DFT results

| formula | case | theory | remark | result |
|---|---|---|---|---|
| Si(100)-(2×1), OH + H on every dimer, non-alternating (all OH on the same side of the dimer row) | reaction O-H* + MoO2Cl2 → O-MoO2Cl* + HCl (first ligand exchange), 1.18 nm² cell | transition-state theory on rev-vdW-DF2//r²SCAN+rVV10 | r2SCAN+rVV10 missed its lab check on barriers | log10 k (s⁻¹) for barrier crossing from the adsorbed state, 300 °C 7.9; log10 k (s⁻¹) for barrier crossing from the adsorbed state, 400 °C 8.6 |
| Si0.5Ge0.5(100)(2×1) with one Cl per dimer atom | etch step (*Si)SiCl3 + *Ge-Cl → *Si-*Ge + SiCl4(g), where the two that stay were already bonded before the step (SiCl4 leaving, with a neighbour's Cl; once the site has reacted with 2 HCl), 1.22 nm² cell | transition-state theory on HSE06-D3(BJ)//r²SCAN+rVV10 with a ωB97M-V cluster correction | r2SCAN+rVV10 missed its lab check on barriers; includes the strain of a crowded layer; one random arrangement of the alloy | log10 of the rate constant for crossing the barrier (in s⁻¹) at 25 °C -10.7; log10 of the rate constant for crossing the barrier (in s⁻¹) at 250 °C -0.4; log10 of the rate constant for crossing the barrier (in s⁻¹) at 600 °C 5.1 |
| unpassivated clean AlN(11-20) surface | reaction Ge (adatom) + Al (top layer) → Ge (top layer) + Al (adatom) (an adatom's exchange into the top layer), 1.07 nm² cell | transition-state theory on r²SCAN+rVV10 | not checked against measurements; a higher saddle may lie on the way | log10 of the rate constant in s⁻¹ at 1100 °C 3.6; log10 of the rate constant in s⁻¹ at 1350 °C 5.0; log10 of the rate constant in s⁻¹ at 1600 °C 6.1 |
| otherwise uncovered Si(001)-2×1 surface, one P atom buried just below the reacting site | reaction SiH2Cl* → SiH2* + Cl* (decomposition of an adsorbed fragment; the group's Cl moves to a surface Si atom that is three or more bonds from its site, and its Si atom bonds to a surface Si atom that is two bonds from its site) at the two atoms of one dimer (Si-SiH2Cl and Si-Cl), 2.36 nm² cell | transition-state theory on RPBE//r²SCAN+rVV10 | r2SCAN+rVV10 missed its lab check on barriers; a state with two lone dangling bonds may have a lower, spin-polarized form | log10 of the rate constant in s⁻¹ at 400 °C 7.2; log10 of the rate constant in s⁻¹ at 600 °C 8.3; log10 of the rate constant in s⁻¹ at 800 °C 9.0; log10 of the rate constant in s⁻¹ at 1000 °C 9.5 |
| β-Si3N4(10-10) surface without terminating groups | etch step HBr(g) → Br (on 1 Si) + H (on 1 N) (HBr splitting its H-Br bond, starting over Si and N), 1.32 nm² cell | transition-state theory on RPBE//r²SCAN+rVV10 | not checked against measurements | log₁₀ of the surface reaction rate constant k (s⁻¹) from the adsorbed state at 25 °C 9.0; log₁₀ of the surface reaction rate constant k (s⁻¹) from the adsorbed state at 250 °C 10.5; log₁₀ of the surface reaction rate constant k (s⁻¹) from the adsorbed state at 600 °C 11.2 |
| pristine Ru(0001) surface | reaction W(CO)5* → W(CO)4* + CO* (further dissociation; following W(CO)6 → W(CO)5* + CO*; the grafted W is bonded to four Ru of the surface), 1.01 nm² cell | transition-state theory on rev-vdW-DF2//r²SCAN+rVV10 | not checked against measurements; the saddle may be that of another motion | log10 of the rate coefficient in s⁻¹ for the barrier crossing out of an intermediate at 100 °C 8.5; log10 of the rate coefficient in s⁻¹ for the barrier crossing out of an intermediate at 200 °C 9.5; log10 of the rate coefficient in s⁻¹ for the barrier crossing out of an intermediate at 300 °C 10.1; log10 of the rate coefficient in s⁻¹ for the barrier crossing out of an intermediate at 400 °C 10.6 |
| clean Si(001)-2×1, with one Sb atom in the nearest like top site that isn't bonded to the site | reaction AsH3(g) → AsH2* + H* (dissociative adsorption) at the two atoms of one dimer (bare Si and bare Si), 2.36 nm² cell | transition-state theory on RPBE//r²SCAN+rVV10 | r2SCAN+rVV10 missed its lab check on barriers | log10 k (s⁻¹) for barrier crossing from the adsorbed state, 800 °C 10.6 |
| (100) surface of HfF4 | ligand transfer F* + AlCl(CH3)2 → Cl* + AlF(CH3)2, which hands Cl to a top Hf atom (originally bonded to 6 F), 1.52 nm² cell | transition-state theory on HSE06-D3(BJ)//r²SCAN+rVV10 | r2SCAN+rVV10 missed its lab check on barriers; a higher saddle may lie on the way; a lower path may exist; the products lie above the transition state | log10 k (k in s⁻¹) at 150 °C, starting from the adsorbed state 9.0; log10 k (k in s⁻¹) at 250 °C, starting from the adsorbed state 9.7; log10 k (k in s⁻¹) at 350 °C, starting from the adsorbed state 10.1 |
| α-cristobalite SiO2(101) with 4.9 single silanols per nm² | reaction O-Ru(C5H5)* + H2 → O-RuH* + CpH (co-reactant's ligand exchange; following O-H* + RuCp2 → O-Ru(C5H5)* + CpH; the grafted Ru is bonded to one O and one OH of the surface), 1.63 nm² cell | transition-state theory on ωB97M-V//r²SCAN+rVV10 | r2SCAN+rVV10 missed its lab check on barriers; a spin crossing wasn't calculated; the products lie above the transition state | log10 k (s⁻¹) for barrier crossing from the adsorbed state, 300 °C -1.3; log10 k (s⁻¹) for barrier crossing from the adsorbed state, 400 °C 0.7 |
| H-passivated Ge(001)-(2×1) with −1.5% biaxial in-plane strain | reaction H* + H* → H2(g) (recombinative desorption) at the two atoms of one dimer (Ge-H and Ge-H), 2.48 nm² cell | transition-state theory on HSE06-D3(BJ)//r²SCAN+rVV10 | r2SCAN+rVV10 missed its lab check on barriers | log10 of the rate constant in s⁻¹ at 300 °C -5.2; log10 of the rate constant in s⁻¹ at 400 °C -2.3; log10 of the rate constant in s⁻¹ at 500 °C -0.2 |
| amorphous-phase HfO2, θ(F) = 6.7 nm⁻² | ligand transfer F* + AlCl(CH3)2 → Cl* + AlF(CH3)2, which hands Cl to a top Hf atom (originally bonded to 5 F and 1 O), 1.19 nm² cell | transition-state theory on rev-vdW-DF2//r²SCAN+rVV10 | r2SCAN+rVV10 missed its lab check on barriers; a higher saddle may lie on the way; a lower path may exist; one patch of a glass that a learned potential made; the barrier may be largely the molecule's release from another site; the products lie above the transition state; the surface is metastable, as it has a lower form | log10 k (k in s⁻¹) at 150 °C, starting from the adsorbed state 3.2; log10 k (k in s⁻¹) at 250 °C, starting from the adsorbed state 4.9; log10 k (k in s⁻¹) at 350 °C, starting from the adsorbed state 6.1 |
| bilayer-stepped 4H-SiC(0001), otherwise H-saturated | reaction SiH2(g) + CH3* → CH2(SiH3)* (insertion in a surface bond) at a surface C atom at a step's edge, a neighbouring C bears H, 2.62 nm² cell | transition-state theory on ωB97M-V//r²SCAN+rVV10 with a CCSD(T) cluster correction | not checked against measurements | log10 k (s⁻¹) for barrier crossing from the adsorbed state, 1100 °C 8.0; log10 k (s⁻¹) for barrier crossing from the adsorbed state, 1350 °C 8.7; log10 k (s⁻¹) for barrier crossing from the adsorbed state, 1600 °C 9.2 |
| amorphous InGaZnO4 surface with an OH density of 6.9 nm⁻² | reaction O-H* + O-SiCl3* → (O)2SiCl2* + HCl (later ligand exchange; following O-H* + SiCl4 → O-SiCl3* + HCl; the grafted Si is bonded to one O of the surface), 1.16 nm² cell | transition-state theory on r²SCAN+rVV10 | this method missed its lab check on barriers; may be largely strain; one patch of a glass that a learned potential made | log10 of the rate constant in s⁻¹ at 100 °C 4.2; log10 of the rate constant in s⁻¹ at 200 °C 5.6; log10 of the rate constant in s⁻¹ at 300 °C 6.5; log10 of the rate constant in s⁻¹ at 400 °C 7.2 |
| GaN(0001) surface with spectator H adatoms away from the reaction site | reaction CH3* + H* → CH4(g) (recombinative desorption) at two neighbouring top atoms (Sc-CH3 and Ga-H), H on three top atoms in four, 1.05 nm² cell | transition-state theory on r²SCAN+rVV10 | this method missed its lab check on barriers | log10 of the rate constant in s⁻¹ at 700 °C 5.9; log10 of the rate constant in s⁻¹ at 900 °C 7.1; log10 of the rate constant in s⁻¹ at 1100 °C 7.9 |
| otherwise clean Ge(001)-2×1, with one Sb atom as the first atom's partner in its dimer | reaction H* + H* → H2(g) (recombinative desorption) at neighbouring atoms of two dimers in one row (Ge-H and Ge-H), 2.56 nm² cell | transition-state theory on HSE06-D3(BJ)//r²SCAN+rVV10 | r2SCAN+rVV10 missed its lab check on barriers | log10 of the rate constant in s⁻¹ at 300 °C -1.0; log10 of the rate constant in s⁻¹ at 400 °C 1.1; log10 of the rate constant in s⁻¹ at 500 °C 2.7 |
| hydroxyl-terminated α-Al2O3(0001), 15.3 bridging OH per nm² | reaction O-H* + Hf(NEtMe)4 → O-Hf(NEtMe)3* + HNEtMe (first ligand exchange), 1.37 nm² cell | transition-state theory on ωB97M-V//r²SCAN+rVV10 | r2SCAN+rVV10 missed its lab check on barriers | log10 k (s⁻¹) for barrier crossing from the adsorbed state, 100 °C 6.6; log10 k (s⁻¹) for barrier crossing from the adsorbed state, 200 °C 7.9; log10 k (s⁻¹) for barrier crossing from the adsorbed state, 300 °C 8.7; log10 k (s⁻¹) for barrier crossing from the adsorbed state, 400 °C 9.3 |